Relaxed structures from a DFT study of one Cd atom on free-standing monolayer h-BN with a Stone-Wales defect

They can include metastable forms and reference structures, such as a clean host or a free molecule. Learned potentials proposed many of the starting structures, and made any amorphous part.

A slab (B36CdN36), relaxed in r2SCAN+rVV10:
73
Lattice="14.9964 0 0 -7.4982 12.9873 0 0 0 14" pbc="T T F"
N 6.763 10.269 5.252
B 5.52 11.025 5.379
B 6.807 8.874 5.482
N 4.268 10.371 5.496
N 5.552 8.2 5.631
B 7.904 11.083 5.553
N 5.65 12.451 5.566
N 8.089 8.233 5.68
B 4.301 8.944 5.662
B 3.069 11.154 5.72
B 11.958 0.283 5.83
B 9.299 9.02 5.798
N -5.774 10.493 5.789
N 3.146 12.599 5.82
B 7.093 12.554 5.76
B 5.6 6.809 5.948
B 8.12 6.805 5.887
N 3.061 8.286 5.94
N 1.805 10.469 5.878
B 9.386 0.339 5.995
N 6.868 6.098 5.992
N 9.38 6.098 6.016
N -4.439 8.312 5.987
B 1.813 9.031 5.995
B 0.555 11.201 6.003
N 0.592 12.64 6.045
N 12 1.729 6.091
N 9.426 1.777 6.101
B 10.713 2.469 6.124
B 9.412 4.651 6.115
B 10.607 6.851 6.064
B -3.219 9.077 6.086
N -3.271 10.54 6.098
N -0.719 10.508 6.086
B -1.989 11.234 6.137
B -4.561 11.276 6.06
B 6.826 0.374 6.186
B 8.161 2.502 6.187
N 8.154 3.944 6.168
N 10.678 3.923 6.17
B 6.894 4.672 6.189
N -3.134 6.129 6.219
N 4.362 6.152 6.237
B 3.105 6.884 6.233
N 0.561 8.343 6.187
N -1.956 8.351 6.188
B -0.702 9.066 6.154
N -1.975 12.676 6.22
N 0.26 0.635 6.292
N 6.883 1.81 6.269
B 13.255 2.461 6.336
B 11.915 4.666 6.269
B -1.918 6.902 6.286
N -4.586 12.741 6.297
B 4.256 0.419 6.375
B 5.642 2.543 6.422
N -1.815 3.942 6.432
N 5.643 3.986 6.397
B 0.589 6.918 6.399
B 1.735 0.669 6.503
N -0.38 1.908 6.538
B 4.403 4.743 6.486
N -0.662 6.2 6.462
N 1.863 6.224 6.51
N 4.375 1.855 6.563
B -0.626 4.763 6.608
B 3.198 2.654 6.803
N 3.169 4.088 6.783
B 1.907 4.819 6.768
N 1.953 2.005 6.933
B 0.723 2.74 6.863
N 0.646 4.145 6.894
Cd 6.747 10.738 8.748

A slab (B36CdN36), relaxed in r2SCAN+rVV10:
73
Lattice="14.9964 0 0 -7.4982 12.9873 0 0 0 14" pbc="T T F"
N 6.808 10.259 5.257
B 5.568 11.019 5.382
B 6.856 8.873 5.536
N 4.32 10.368 5.547
B 7.956 11.081 5.505
N 5.698 12.451 5.515
N 5.605 8.205 5.736
N 8.139 8.234 5.718
N -5.72 10.494 5.75
B 3.121 11.155 5.748
B 7.147 12.56 5.676
B 12.01 0.285 5.788
B 4.355 8.947 5.758
B 9.352 9.022 5.793
N 3.197 12.602 5.806
B 8.172 6.809 5.941
N 1.858 10.472 5.925
B 9.437 0.343 5.979
N 12.053 1.734 6.039
N 9.433 6.101 6.04
N -4.385 8.314 5.977
B 0.608 11.204 6.018
B -4.506 11.279 6.013
N 0.643 12.644 6.035
N 9.478 1.781 6.082
B 10.766 2.473 6.095
B 9.465 4.654 6.13
N 6.922 6.104 6.083
B 5.655 6.817 6.063
B 10.661 6.855 6.065
N 3.118 8.294 6.057
B 1.868 9.037 6.075
B -3.165 9.08 6.073
N -3.217 10.543 6.069
N -0.666 10.511 6.096
B -1.936 11.238 6.119
B 6.878 0.378 6.173
N 0.319 0.648 6.187
B 8.213 2.506 6.192
N 8.207 3.947 6.2
N 10.732 3.926 6.155
N -3.079 6.132 6.211
N -1.902 8.354 6.196
B -0.648 9.069 6.182
N -4.532 12.745 6.238
N -1.922 12.68 6.194
B 4.309 0.422 6.343
N 6.935 1.814 6.271
B 13.309 2.465 6.279
B 6.949 4.676 6.256
B 11.969 4.668 6.25
B -1.864 6.904 6.294
N 0.614 8.349 6.254
B 1.788 0.674 6.43
B 5.694 2.544 6.445
N -1.761 3.944 6.402
N 4.419 6.161 6.364
B 3.16 6.892 6.351
N -0.324 1.913 6.457
N 5.698 3.988 6.465
N -0.611 6.202 6.488
B 0.642 6.922 6.464
N 4.426 1.855 6.561
B 4.458 4.746 6.575
B -0.575 4.762 6.608
N 1.915 6.229 6.602
B 3.248 2.65 6.809
B 0.772 2.736 6.824
N 3.219 4.084 6.84
B 1.956 4.817 6.823
N 2 1.999 6.894
N 0.693 4.139 6.9
Cd 6.884 10.913 8.743

A slab (B36CdN36), relaxed in r2SCAN+rVV10:
73
Lattice="14.9964 0 0 -7.4982 12.9873 0 0 0 14" pbc="T T F"
Cd 1.272 2.726 5.292
N 6.77 10.245 7.041
B 5.529 11 7.152
B 6.814 8.848 7.251
N 4.276 10.345 7.255
B 7.913 11.06 7.316
N 5.659 12.427 7.328
N 5.559 8.173 7.383
N 8.096 8.206 7.439
B 4.307 8.916 7.409
B 3.076 11.128 7.469
B 7.103 12.533 7.514
B 11.966 0.257 7.584
B 8.127 6.777 7.636
B 9.305 8.994 7.558
N 1.811 10.442 7.619
N -5.767 10.466 7.552
N 3.153 12.573 7.569
B 9.392 0.312 7.74
N 6.874 6.069 7.734
B 5.605 6.779 7.687
N -4.432 8.285 7.741
N 3.066 8.257 7.674
B 1.819 9.003 7.731
B 0.562 11.174 7.744
N 12.008 1.704 7.845
N 9.433 1.75 7.846
N 9.386 6.07 7.766
B 10.613 6.824 7.815
B -3.212 9.05 7.834
N -3.263 10.513 7.847
N -0.713 10.481 7.827
B -4.554 11.249 7.815
N 0.598 12.613 7.787
B 6.832 0.346 7.928
B 10.72 2.442 7.872
B 8.167 2.475 7.928
N 8.16 3.916 7.91
N 10.685 3.897 7.919
B 6.9 4.643 7.927
B 9.418 4.624 7.862
N -1.949 8.324 7.932
N 0.567 8.315 7.922
B -0.695 9.038 7.893
B -1.982 11.207 7.881
N 6.889 1.783 8.009
B 11.922 4.639 8.019
N -3.127 6.102 7.969
N 4.366 6.121 7.966
B -1.911 6.874 8.032
B 3.109 6.854 7.963
N -1.968 12.649 7.964
B 4.263 0.392 8.123
N 0.267 0.608 8.062
B 13.261 2.435 8.095
N 5.648 3.958 8.132
B 0.596 6.89 8.136
N -4.58 12.714 8.053
B 5.647 2.515 8.161
N -1.808 3.915 8.188
B 4.408 4.714 8.22
N -0.656 6.172 8.207
N 1.869 6.194 8.244
B 1.742 0.642 8.267
N 4.38 1.828 8.309
N -0.374 1.881 8.311
B -0.619 4.736 8.364
N 3.175 4.059 8.529
B 1.913 4.792 8.516
B 3.205 2.626 8.558
B 0.729 2.713 8.638
N 1.961 1.977 8.708
N 0.652 4.12 8.663

A slab (B36CdN36), relaxed in r2SCAN+rVV10:
73
Lattice="14.9964 0 0 -7.4982 12.9873 0 0 0 14" pbc="T T F"
Cd -6.549 12.808 5.034
N 6.795 10.251 7.31
B 5.553 11.006 7.422
B 6.84 8.854 7.518
N 4.3 10.35 7.52
N 5.584 8.179 7.646
B 7.94 11.066 7.592
N 5.682 12.431 7.607
N 8.121 8.21 7.709
B 4.332 8.922 7.673
B 3.1 11.132 7.74
B 9.33 8.997 7.839
N -5.742 10.469 7.842
B 7.126 12.536 7.807
N 3.177 12.576 7.848
B 11.989 0.26 7.867
B 5.631 6.784 7.949
B 8.152 6.781 7.904
N 3.091 8.262 7.939
N 1.835 10.446 7.891
B 9.416 0.315 8.02
N 6.899 6.073 7.998
N 9.411 6.073 8.039
N -4.408 8.288 8.023
B 1.844 9.007 8
B 0.586 11.177 8.022
N 12.031 1.705 8.136
N 9.457 1.753 8.128
B 9.443 4.627 8.137
B 10.638 6.827 8.093
B -3.188 9.053 8.118
N -3.239 10.516 8.135
N -0.688 10.484 8.107
B -4.529 11.25 8.108
N 0.622 12.616 8.067
B 6.856 0.35 8.208
B 10.744 2.445 8.157
B 8.191 2.478 8.205
N 8.185 3.92 8.183
N 10.709 3.899 8.201
B 6.925 4.647 8.194
N -3.103 6.105 8.248
N 4.391 6.126 8.227
B 3.134 6.859 8.225
N -1.925 8.327 8.211
N 0.591 8.319 8.193
B -0.671 9.042 8.17
B -1.958 11.21 8.165
N -1.944 12.652 8.247
N 6.914 1.786 8.285
B 11.946 4.641 8.3
B -1.887 6.877 8.308
N -4.557 12.715 8.346
B 4.287 0.395 8.404
N 0.283 0.597 8.395
B 13.285 2.435 8.388
B 5.672 2.519 8.431
N 5.673 3.961 8.397
B 0.62 6.893 8.403
N -1.785 3.917 8.467
B 4.433 4.718 8.479
N -0.631 6.175 8.476
N 1.894 6.198 8.503
B 1.764 0.641 8.568
N 4.406 1.832 8.579
N -0.354 1.879 8.612
B -0.594 4.739 8.629
B 3.23 2.632 8.815
N 3.2 4.064 8.779
B 1.938 4.795 8.766
B 0.754 2.717 8.9
N 0.679 4.122 8.907
N 1.987 1.985 8.966

A slab (B36CdN36), relaxed in r2SCAN+rVV10:
73
Lattice="14.9964 0 0 -7.4982 12.9873 0 0 0 14" pbc="T T F"
B 14.37 0.342 5.347
N -0.626 1.786 5.343
B 0.624 2.508 5.348
N -6.874 12.608 5.348
B 1.875 0.342 5.355
B 4.373 0.343 5.375
B 6.872 0.343 5.374
B 9.372 0.343 5.367
B 11.871 0.343 5.36
N 1.874 1.786 5.351
N 4.373 1.786 5.374
N 6.873 1.786 5.377
N 9.372 1.786 5.37
N 11.871 1.786 5.36
B 3.124 2.508 5.365
B 5.623 2.508 5.377
B 8.122 2.507 5.375
B 10.621 2.508 5.367
B 13.12 2.508 5.354
N -1.875 3.95 5.359
N 0.624 3.95 5.354
N 3.123 3.95 5.366
N 5.623 3.95 5.376
N 8.122 3.95 5.377
N 10.622 3.95 5.37
B -0.626 4.672 5.357
B 1.874 4.672 5.36
B 4.373 4.672 5.371
B 6.873 4.672 5.378
B 9.372 4.672 5.376
B 11.871 4.672 5.366
N -3.125 6.115 5.37
N -0.626 6.115 5.358
N 1.874 6.115 5.358
N 4.373 6.115 5.369
N 6.873 6.115 5.378
N 9.372 6.115 5.379
B -1.875 6.837 5.365
B 0.624 6.837 5.357
B 3.123 6.837 5.362
B 5.623 6.836 5.373
B 8.122 6.836 5.38
B 10.622 6.836 5.377
N -4.375 8.28 5.38
N -1.875 8.28 5.368
N 0.624 8.279 5.357
N 3.123 8.28 5.36
N 5.623 8.28 5.372
N 8.122 8.28 5.381
B -3.125 9.001 5.376
B -0.626 9.001 5.363
B 1.874 9.001 5.358
B 4.373 9.001 5.365
B 6.873 9.001 5.375
B 9.372 9.001 5.381
N -5.625 10.444 5.377
N -3.125 10.444 5.378
N -0.626 10.444 5.366
N 1.874 10.444 5.359
N 4.373 10.444 5.363
N 6.873 10.444 5.37
B -4.375 11.165 5.377
B -1.875 11.166 5.374
B 0.624 11.166 5.364
B 3.123 11.166 5.361
B 5.623 11.165 5.364
B 8.122 11.165 5.366
N -4.375 12.609 5.371
N -1.876 12.609 5.377
N 0.624 12.609 5.368
N 3.123 12.609 5.362
N 5.623 12.609 5.356
Cd 0.591 0.94 8.657

A slab (B36CdN36), relaxed in r2SCAN+rVV10:
73
Lattice="14.9964 0 0 -7.4982 12.9873 0 0 0 14" pbc="T T F"
N 1.102 0.125 5.435
B -7.035 12.268 6.14
B 2.038 0.552 6.464
N -4.378 12.666 6.947
N 1.901 1.879 7.029
B -4.432 11.219 7.143
B 4.366 0.384 7.22
B 0.626 2.617 7.181
B 3.137 2.575 7.238
N 0.623 4.051 7.157
B 7.968 10.999 7.214
N 4.377 1.829 7.29
B -0.648 4.724 7.317
B 1.869 4.74 7.277
N -5.692 10.456 7.32
N -3.188 10.494 7.313
N 3.119 4.007 7.359
N -0.658 6.168 7.361
N 1.853 6.169 7.384
B -1.909 6.88 7.438
B 0.594 6.881 7.381
N -1.92 8.327 7.427
N 0.584 8.32 7.44
B -3.17 9.046 7.427
B -0.666 9.041 7.428
N -0.673 10.483 7.444
B -1.919 11.205 7.368
N -1.9 12.645 7.385
B 6.854 0.372 7.511
N -0.558 1.949 7.511
B 5.622 2.537 7.473
N -1.89 3.995 7.462
B 4.365 4.704 7.508
N -3.15 6.149 7.525
B 3.098 6.864 7.522
N -4.408 8.31 7.543
B 1.834 9.029 7.535
B 0.583 11.196 7.542
N 6.868 1.812 7.557
B 13.157 2.543 7.631
N 5.614 3.976 7.568
B 11.862 4.7 7.562
N 4.351 6.139 7.591
B 10.6 6.861 7.595
N 3.081 8.296 7.587
B 9.34 9.014 7.563
N 1.825 10.467 7.6
N 0.598 12.636 7.589
B 9.356 0.36 7.71
N 9.376 1.803 7.744
B 8.126 2.523 7.668
N 8.117 3.966 7.698
N 10.625 3.961 7.686
B 6.865 4.684 7.672
B 9.373 4.679 7.695
N 6.856 6.126 7.736
N 9.36 6.129 7.684
B 5.598 6.838 7.715
B 8.108 6.839 7.727
N 8.1 8.288 7.727
B 4.325 8.996 7.701
N 4.302 10.421 7.744
B 3.072 11.178 7.729
B 10.65 2.508 7.772
N 5.582 8.273 7.799
B 6.832 8.969 7.81
N 6.809 10.415 7.79
N 3.092 12.618 7.81
N 11.91 1.789 7.876
B 11.861 0.325 8.035
B 5.521 11.133 7.977
N 5.473 12.473 8.376
Cd -0.112 0.248 8.565

A slab (B36CdN36), relaxed in r2SCAN+rVV10:
73
Lattice="14.9964 0 0 -7.4982 12.9873 0 0 0 14" pbc="T T F"
N 1.48 0.145 5.643
Cd 14.242 0.54 5.933
B -6.562 11.989 5.879
B 2.151 0.609 6.894
B 8.06 10.823 6.99
N 5.335 12.463 6.986
N -0.629 2.072 7.269
N 1.906 1.925 7.43
N 6.776 10.344 7.364
B 5.482 11.113 7.368
B 11.792 0.322 7.496
B 0.614 2.657 7.55
N -5.664 10.414 7.546
N -4.365 12.676 7.472
N 11.854 1.803 7.627
B 13.111 2.596 7.645
B -4.415 11.212 7.614
B 4.357 0.39 7.851
B 10.619 2.516 7.919
B 3.111 2.582 7.887
B 6.806 8.982 7.878
B 9.333 9.001 7.927
N 4.312 10.433 7.893
N -3.192 10.496 7.938
N 3.07 12.625 7.908
B 9.339 0.367 8.045
N 4.351 1.831 7.961
N 9.353 1.81 8.027
N -1.913 4.002 8.043
N 0.615 4.025 8.034
N 8.077 8.295 8.013
B 3.074 11.184 7.999
N -1.916 12.647 8.045
B 6.839 0.376 8.125
N 6.847 1.817 8.144
B 5.599 2.541 8.131
B 8.106 2.531 8.131
N 10.6 3.966 8.075
B -0.657 4.715 8.132
B 11.84 4.705 8.133
N -4.42 8.313 8.114
N 5.576 8.293 8.139
B -3.177 9.048 8.095
B 4.322 9.018 8.129
B -1.927 11.206 8.056
N 3.098 3.995 8.174
N 5.596 3.979 8.236
N 8.098 3.974 8.183
B 1.848 4.726 8.205
B 6.848 4.694 8.241
B 9.352 4.687 8.166
N 9.34 6.138 8.201
N -3.165 6.152 8.231
B 8.088 6.854 8.175
B 10.584 6.865 8.196
N -1.931 8.329 8.229
N -0.683 10.485 8.19
N 1.827 10.475 8.196
B 0.578 11.2 8.187
N 0.584 12.64 8.15
B 4.346 4.704 8.274
N 4.339 6.145 8.348
N 6.841 6.138 8.252
N -0.668 6.158 8.288
B -1.919 6.878 8.261
B 0.582 6.877 8.335
B 5.587 6.857 8.269
N 0.574 8.322 8.329
N 3.08 8.312 8.311
B -0.676 9.043 8.252
B 1.828 9.037 8.287
N 1.838 6.16 8.357
B 3.087 6.872 8.357

A slab (B36CdN36), relaxed in r2SCAN+rVV10:
73
Lattice="14.9964 0 0 -7.4982 12.9873 0 0 0 14" pbc="T T F"
Cd -0.694 3.156 5.331
B 1.874 0.343 8.635
B 4.373 0.344 8.61
B 6.873 0.344 8.591
B 9.372 0.344 8.593
B 11.871 0.343 8.618
B 14.371 0.343 8.643
N 1.874 1.787 8.646
N 4.373 1.787 8.609
N 6.873 1.787 8.587
N 9.372 1.787 8.594
N 11.871 1.787 8.632
B 3.124 2.508 8.624
B 5.623 2.508 8.592
B 8.122 2.508 8.585
B 10.621 2.508 8.611
N 3.123 3.951 8.616
N 5.623 3.951 8.583
N 8.122 3.951 8.579
N 10.622 3.951 8.609
B 1.874 4.673 8.63
B 4.373 4.673 8.593
B 6.872 4.673 8.576
B 9.372 4.673 8.589
B 11.87 4.673 8.628
N -3.125 6.116 8.615
N -0.626 6.116 8.632
N 1.874 6.116 8.612
N 4.373 6.116 8.582
N 6.872 6.116 8.571
N 9.372 6.116 8.586
B -1.876 6.837 8.618
B 0.624 6.837 8.614
B 3.124 6.837 8.591
B 5.623 6.837 8.574
B 8.122 6.837 8.577
B 10.621 6.837 8.598
N -4.375 8.28 8.597
N -1.875 8.28 8.607
N 0.624 8.28 8.599
N 3.123 8.28 8.583
N 5.623 8.28 8.575
N 8.122 8.28 8.582
B -3.125 9.002 8.603
B -0.626 9.002 8.601
B 1.874 9.002 8.589
B 4.373 9.002 8.581
B 6.873 9.002 8.584
B 9.372 9.002 8.595
N -5.625 10.445 8.607
N -3.125 10.445 8.605
N -0.626 10.445 8.595
N 1.874 10.445 8.586
N 4.373 10.445 8.589
N 6.873 10.445 8.6
B -4.375 11.166 8.611
B -1.875 11.166 8.6
B 0.624 11.166 8.59
B 3.123 11.166 8.59
B 5.623 11.166 8.603
B 8.122 11.166 8.613
N -6.874 12.609 8.635
N -4.375 12.609 8.621
N -1.876 12.609 8.6
N 0.624 12.609 8.589
N 3.124 12.609 8.599
N 5.623 12.609 8.624
N -0.626 1.787 8.669
B 0.625 2.508 8.662
B 13.12 2.508 8.657
N -1.876 3.951 8.659
N 0.624 3.951 8.66
B -0.626 4.674 8.653

A slab (B36CdN36), relaxed in r2SCAN+rVV10:
73
Lattice="14.9964 0 0 -7.4982 12.9873 0 0 0 14" pbc="T T F"
Cd 1.282 2.81 5.294
N 6.73 10.301 7.037
B 5.488 11.056 7.15
B 6.774 8.904 7.248
N 4.235 10.401 7.256
B 7.873 11.117 7.31
N 5.618 12.483 7.324
N 5.518 8.229 7.383
N 8.055 8.262 7.435
B 4.267 8.973 7.41
N -5.807 10.523 7.547
B 3.036 11.184 7.47
B 7.063 12.59 7.508
B 11.926 0.314 7.581
B 8.087 6.833 7.633
B 9.265 9.051 7.553
N 1.771 10.498 7.622
N 3.113 12.63 7.569
B 9.352 0.368 7.74
N 6.834 6.126 7.732
B 5.565 6.836 7.687
N -4.472 8.341 7.737
N 3.026 8.313 7.678
B 1.779 9.06 7.735
B 0.522 11.23 7.746
N 9.393 1.807 7.845
N 11.968 1.76 7.841
N 9.346 6.127 7.762
B 10.573 6.881 7.811
B -3.253 9.107 7.832
N -0.753 10.538 7.829
N -3.303 10.57 7.845
B -4.594 11.306 7.811
N 0.558 12.669 7.789
B 6.792 0.403 7.929
B 8.127 2.532 7.928
B 10.68 2.499 7.87
N 8.12 3.973 7.909
N 10.645 3.953 7.916
B 6.86 4.7 7.927
B 9.379 4.681 7.859
N -1.989 8.38 7.932
N 0.527 8.372 7.926
B -0.735 9.095 7.896
B -2.022 11.264 7.881
N 6.849 1.839 8.01
B 11.882 4.695 8.017
N -3.167 6.159 7.967
N 4.326 6.178 7.97
B -1.951 6.931 8.032
B 3.069 6.91 7.967
N -2.008 12.705 7.964
N -4.619 12.771 8.05
B 4.223 0.448 8.122
N 0.228 0.666 8.054
B 13.222 2.492 8.091
N 5.608 4.014 8.135
B 0.555 6.946 8.14
B 5.607 2.571 8.163
N -1.848 3.972 8.185
B 4.368 4.77 8.223
N -0.696 6.229 8.209
N 1.829 6.25 8.249
B 1.703 0.699 8.262
N -0.414 1.938 8.305
N 4.34 1.885 8.311
B -0.659 4.792 8.364
N 3.135 4.116 8.533
B 1.873 4.848 8.52
B 3.165 2.683 8.559
B 0.689 2.77 8.635
N 1.92 2.033 8.706
N 0.612 4.176 8.664

A slab (B36CdN36), relaxed in r2SCAN+rVV10:
73
Lattice="14.9964 0 0 -7.4982 12.9873 0 0 0 14" pbc="T T F"
Cd 1.399 2.735 5.292
N 6.777 10.275 7.038
B 6.822 8.879 7.249
B 5.536 11.03 7.15
N 4.283 10.375 7.257
B 7.921 11.091 7.31
N 5.666 12.457 7.324
N 5.566 8.203 7.384
N 8.103 8.236 7.436
B 4.315 8.947 7.411
N -5.759 10.497 7.547
B 3.084 11.158 7.47
B 7.111 12.564 7.508
B 11.974 0.288 7.581
B 8.134 6.808 7.634
B 9.313 9.025 7.554
N 1.819 10.473 7.622
N 3.161 12.604 7.57
B 9.4 0.343 7.741
N 6.882 6.1 7.734
B 5.613 6.81 7.689
N -4.425 8.316 7.737
N 3.074 8.287 7.679
B 1.827 9.034 7.735
B 0.57 11.205 7.747
N 12.016 1.735 7.841
N 9.441 1.781 7.846
N 9.394 6.101 7.763
B 10.621 6.855 7.812
B -3.205 9.081 7.833
N -3.256 10.544 7.846
N -0.705 10.512 7.829
B -4.546 11.28 7.811
N 0.606 12.644 7.789
B 6.84 0.377 7.93
B 8.175 2.506 7.929
B 10.728 2.473 7.87
N 8.168 3.947 7.91
N 10.693 3.928 7.917
B 6.908 4.674 7.929
B 9.426 4.655 7.86
N 0.575 8.346 7.927
N -1.941 8.355 7.933
B -0.687 9.069 7.896
B -1.974 11.238 7.882
N 6.897 1.814 8.011
B 11.93 4.67 8.017
N -3.119 6.133 7.967
N 4.374 6.152 7.971
B -1.903 6.905 8.032
B 3.117 6.885 7.968
N -1.96 12.68 7.965
B 4.271 0.423 8.123
N 0.276 0.64 8.052
B 13.27 2.466 8.09
N 5.656 3.989 8.136
B 0.603 6.921 8.141
N -4.572 12.745 8.05
B 5.655 2.546 8.165
N -1.8 3.946 8.185
B 4.416 4.745 8.225
N -0.648 6.203 8.209
N 1.877 6.225 8.25
B 1.75 0.674 8.262
N -0.365 1.912 8.303
N 4.388 1.859 8.313
B -0.611 4.767 8.364
N 3.183 4.09 8.535
B 1.92 4.823 8.521
B 0.737 2.744 8.634
B 3.213 2.657 8.561
N 1.968 2.007 8.708
N 0.659 4.15 8.664

A slab (B36CdN36), relaxed in r2SCAN+rVV10:
73
Lattice="14.9964 0 0 -7.4982 12.9873 0 0 0 14" pbc="T T F"
Cd -3.532 7.797 4.938
N 2.03 1.925 7.429
B 0.799 2.66 7.499
N 0.722 4.064 7.47
B 3.275 2.572 7.559
N 3.245 4.005 7.58
B 1.983 4.737 7.596
N -0.304 1.828 7.818
N 4.451 1.773 7.797
B -0.549 4.681 7.755
B 1.812 0.588 7.856
B 5.718 2.461 7.935
N -1.739 3.861 7.929
B 4.479 4.66 7.874
N -0.586 6.118 7.905
N 1.939 6.141 7.854
B 4.333 0.337 7.983
B 13.332 2.38 8.02
N 5.719 3.904 7.959
B 0.666 6.836 7.965
N 0.337 0.554 8.062
N 6.96 1.728 8.085
B 11.992 4.583 8.093
N 4.437 6.069 8.121
B -1.84 6.819 8.086
B 3.18 6.801 8.128
N -1.898 12.594 8.136
N -4.509 12.659 8.061
B 6.903 0.292 8.167
N 9.503 1.695 8.249
B 8.237 2.421 8.164
B 10.79 2.387 8.228
N 10.755 3.842 8.184
N 8.231 3.862 8.182
B 6.971 4.59 8.163
B 9.489 4.569 8.237
N -3.056 6.047 8.153
N -1.879 8.269 8.186
N 0.637 8.261 8.176
B -0.624 8.985 8.211
B -1.912 11.153 8.222
N 12.076 1.648 8.26
N 9.457 6.015 8.34
B 10.683 6.769 8.304
B -3.142 8.996 8.285
N -0.643 10.427 8.272
N -3.193 10.458 8.264
B -4.484 11.194 8.296
N 0.668 12.558 8.307
B 9.462 0.257 8.355
N 6.945 6.015 8.358
B 5.676 6.726 8.404
N -4.361 8.229 8.385
N 3.137 8.204 8.416
B 1.89 8.95 8.362
B 0.632 11.12 8.351
B 12.035 0.201 8.518
B 8.197 6.723 8.463
N 1.881 10.388 8.475
N 3.222 12.518 8.528
B 9.374 8.939 8.555
N -5.697 10.411 8.558
B 3.145 11.073 8.627
B 7.171 12.475 8.594
N 5.628 8.118 8.712
N 8.165 8.15 8.665
B 4.377 8.862 8.685
B 6.883 8.792 8.85
N 4.344 10.289 8.842
B 7.981 11.004 8.79
N 5.726 12.37 8.776
B 5.597 10.944 8.949
N 6.838 10.188 9.062
